DFT results

SiCl2SiCl3 adsorbed on Si-terminated tetragonal MoSi2(112) precovered with 3.2 CH per nm², periodic surface cell of 1.24 square nanometres by rev-vdW-DF2 (remark: this method missed its lab check on clean surfaces) -> formation energy referenced to gas-phase HCl, SiH4 and H2 -5.54 eV, ΔE_ads relative to the clean surface (positive = weaker adsorption) -0.20 eV
amorphous Ta2O5 with 4.7×10¹⁴ OH/cm², MoO2Cl2 adsorbed on a full inhibitor layer of aniline (bound by aniline + OH* → C6H6N* + H2O; 3.9 per nm²), less one molecule per cell,, surface cell area 1.27 nm², p = 10 Pa by transition-state theory on HSE06-D3(BJ)//r2SCAN+rVV10 (remark: not checked against measurements; one patch of a glass that a learned potential made; the slab has a lower form; with estimated vibrations) -> log10(equilibrium coverage) of the molecularly adsorbed species at 400 °C, as a fraction of sites and with reactions neglected -8.0
4H-silicon carbide, C self-interstitial (C_i), 4H polytype, charge -1, spin 1/2, about Cs symmetry, nucleus: C with 1 C at 1.43 Å and 2 Si at 1.78 Å, with the most spin by DD-PBE0 on HSE06 geometries -> isotropic HFCC for ¹³C 48.7 MHz, b(¹³C) (where A∥ = a + 2b) 56.7 MHz, net spin within the atom's Voronoi cell 0.584 electrons
an O vacancy holding two H in amorphous Ga-Zn oxide (Ga:Zn = 5:1), mean over sites by DD-PBE0 (remark: a learned potential made the glass; not checked against measurements) -> lowest barrier for a single H hop between metal atoms, charge state 0 0.91 eV, minimum elementary-step reaction barrier from two metal-coordinated H to one metal-coordinated H plus a hydroxyl (defect charge 0) 1.54 eV, lowest single-step barrier for H2 formation from two metal-bound H atoms in charge state 0 1.55 eV
bare Ru(0001) vs. methylated amorphous SiO2 standing in for SiOCH, σ(Si-CH3) = 2.8 nm⁻², σ(OH) = 1.4 nm⁻², initial uptake of bis(ethylcyclopentadienyl)ruthenium after the inhibitor 2,2,6,6-tetramethyl-3,5-heptanedione (enol) (100 Pa; a layer with a one-molecule gap in each cell wherever it stays), precursor gas at 10 Pa by transition-state theory on r2SCAN+rVV10 (no better than guessing on published processes) (remark: this method missed its lab check on sticking probabilities; first steps on ideal surfaces, not a film's selectivity; one patch of a glass that a learned potential made; the limits are for a further step that takes 1 s or no time; the slab may have a lower form; this approach missed its lab check on selectivity; uptake on Ru(0001) is rough; uptake on SiOCH may be too high) -> minimum log10 ratio of the uptake rate on Ru(0001) to that on SiOCH at 150 °C 18.8, maximum log10 ratio of uptake rates, Ru(0001) over SiOCH, at 150 °C (upper bound) 22.8
a single Ru adatom on one layer of pseudomorphic Ag on Pt(111) by transition-state theory on r2SCAN+rVV10 with PBEsol's prefactor (remark: not checked against measurements; the slab's magnetism may be an artefact; the added element's arrangement is assumed; only a scale, as the barrier is under 3 kT) -> adatom hop rate per path along the easy diffusion direction at 25 °C 2.5e+11 s⁻¹, adatom hop rate per path along the easy diffusion direction at 100 °C 3.8e+11 s⁻¹, adatom hop rate per path along the easy diffusion direction at 250 °C 6e+11 s⁻¹, adatom hop rate per path along the easy diffusion direction at 400 °C 7.7e+11 s⁻¹
amorphous InGaZnO4 of low density (4.75 g/cm³), Zn atom (neighbours O at 1.90, 1.94, 1.95 and 2.25 Å; nearest metal Ga at 3.06 Å; 2.4 Å from the defect) at interstitial H (charge +1; as a hydroxyl; nearest metals Zn at 2.4 Å, Zn at 2.4 Å, Ga at 2.7 Å, In at 2.9 Å and Zn at 3.4 Å) by HSE06 on r2SCAN geometries (remark: such values missed their lab check; a learned potential made the glass) -> QCC C_Q for Zn-67 28.4 MHz, EFG asymmetry parameter η 0.42
GeH(GeH3)2-H oxidation at the Ge-H bond (Ge cluster model, oxidant: H2O2, solvent: water), 1 further explicit water, etchant at 1 mol/L, one-step oxidation by r2SCAN-D4/SMD//B3LYP-D4 (remark: this method missed its lab check; the change with temperature is unreliable; B3LYP-D4 and ωB97M-V disagree, so the saddle may be misplaced; ωB97M-V's barriers for Ge and SiGe are far above those from measured etch rates) -> log10 of the pseudo-first-order Eyring rate constant per bond in s⁻¹ at 80 °C and 1 mol/L etchant -1.1